crystal; symmetry; method; remark; formation enthalpy [eV per atom]
rhombohedral Al3NiMo2; R-3m; r²SCAN; -; -0.39
hexagonal InV4C2As; P-6m2; PET-OMAD-S (machine-learned potential); -; -0.53
orthorhombic B5PAs2Sb2; Imm2; r²SCAN; -; 0.05
monoclinic Fe6La3Si2Ge; C2/m; r2SCAN+rVV10; -; -0.21
NaSiH; P21/m; AM05; -; -0.03
tetragonal Ca2Li2AsP; P-4m2; r2SCAN+D3(BJ); -; -1.14
trigonal Sn4CGe3; P3m1; r²SCAN; -; 0.44
trigonal Zn2Pd; P-3m1; PET-OMat-S (machine-learned potential); -; -0.28
orthorhombic Nb2TaP3; Imm2; OFR2; doubtful: it includes the strain energy of another functional's geometry; -1.02
Cs2HgGeSe4; I-42m; PET-OMAD-S (machine-learned potential); -; -0.71
tetragonal Al2Se5; I4/m; LDA; -; -0.58
cubic BaKP; F-43m; HSE06; -; -0.77
monoclinic Si2STe3; Cm; PET-MAD-S 1.6 (machine-learned potential); doubtful: it includes the strain energy of another functional's geometry; -0.25
orthorhombic Ca4SrBa3Sb4; Amm2; HSE06; -; -1.08
CdAlB4; Immm; r2SCAN+D3(BJ); doubtful: it includes the strain energy of another functional's geometry; 0.31
Hf2MoC3; P-3m1; r²SCAN; -; -0.77